free-standing (101) slab of tetragonal (P42/nmc) ZrO₂ with 6 cation layers, 1 lanthanum in place of zirconium with 1 fluorine in place of oxygen per 45 Å² cell, second cation layer, clean, Miller indices from a 3.6×3.6×5.2 Å cell
functional: r2SCAN+rVV10
remark: this method missed its lab check
relative energy of La at this site vs. the film center (negative if more stable here): -0.344 eV per La

HfZrO4 [P21], Zn on Zr's site, an ordered alloy
functional: DD-RSH-CAM
transition level (0/-2) above Ev: 2.08 eV
transition level (0/-2) below Ec: 4.64 eV

Si dangling bond (backed by three O) with added F near the interface of SiO2 on Si0.5Ge0.5(001) strained to Si, 3.2 Å into the a-SiO₂ from interface 2
functional: HISS
remark: one site in one model; the site was built around H, so may be tight; a lower structure may be missing; not checked against measurements
E_pass (vs. F₂ molecules, EF at Si₀.₅Ge₀.₅ midgap, exothermic if negative): -6.46 eV
ΔE_pass for HF → 1/2 H₂ passivation (exothermic < 0), EF at midgap of Si₀.₅Ge₀.₅: -3.42 eV

InGaZnO4 [P2/m], Li on Zn's site next to Li on Zn's site, Ga and Zn ordered in rows, charge -1, spin 1/2, about Cs symmetry, nucleus: Li with 4 O at 1.95 to 2.01 Å, part of the defect, 2.01 Å from the atom with the most spin, mean of 2 alike
functional: DD-PBE0 on HSE06 geometries
isotropic hyperfine constant a(⁷Li): -3.15 MHz
lithium-7 axial hyperfine parameter (A∥ − a_iso)/2: 2.72 MHz
⁷Li quadrupolar coupling constant CQ: -0.10 MHz
local spin population from Voronoi analysis: -0.005 electrons

GaEt3 adsorbed on fluorinated β-Ga2O3(010), with 2.9 terminal F and 8.7 bridging F per nm², coverage 0.73 per nm², intact
functional: r2SCAN+rVV10
remark: the surface is metastable, as it has a lower form; at best metastable, as a reacted form is lower in r2SCAN+rVV10
net QTAIM charge of the adsorbate: 0.24 e
vacuum-level change caused by the adsorbate: -0.78 eV

the gas-phase protolysis Ta(CH3)3Cl2 + PH3 → Ta(CH3)3(PH2)Cl + HCl
functional: ωB97X-D3(BJ)
Ta–Cl bond distance (reacting bond, first reactant): 2.33 Å
Mayer bond order in reactant 1 of the Ta–Cl bond involved in the reaction: 1.11
Hirshfeld atomic charge on tantalum in reactant 1: 0.68 e
reacting H-P bond distance in reactant 2: 1.42 Å
H–P Mayer bond order in the second reactant (reacting bond): 0.98

H-Ge(100) surface (2×1, 1 H on each dimer atom), etch step (*Ge)2(*GeH)Ge(OH) + H2O(g) + H2O(g) → (*Ge)2Ge(OH)2 + *GeH2 + H2O(g) (H2O breaking the Ge-Ge dimer bond, with a second H2O as the proton's relay), 1.28 nm² supercell
functional: RPBE//r2SCAN+rVV10
remark: r2SCAN+rVV10 missed its lab check on barriers
barrier height ΔE‡ above the adsorbed pre-reaction complex: 1.44 eV
relative TS energy (separated reactants = 0): 1.13 eV
reverse activation energy relative to the adsorbed products: 0.83 eV

NH₃* → NH₂* + H* on ethylbenzene-precovered Ru(101̄5) (1.8 molecules/nm²), 1.69 nm² cell, PhEt: ethylbenzene
functional: harmonic transition-state theory on RPBE//rev-vdW-DF2
log10(k1/s⁻¹), forward step, T = 200 °C: 3.1
log10(k1/s⁻¹), forward step, T = 300 °C: 4.9
log10(k1/s⁻¹), forward step, T = 400 °C: 6.2
log10(k_rev/s⁻¹) at 300 °C, per site at unit coverages: -0.1